DFT results

According to r²SCAN, an O–H defect pair (O_{C}–H_{i}) in 3C-silicon carbide (3C polytype, charge +1, C2v symmetry, local vibrational mode: the 3rd highest of 3) (remark: may lie within the host's longitudinal optical band) has a fractional contribution of the defect's hydrogen atom to the kinetic energy of the mode of 0.74 and a vibration angle of the defect's H atom from a ⟨110⟩ direction of 1 degrees.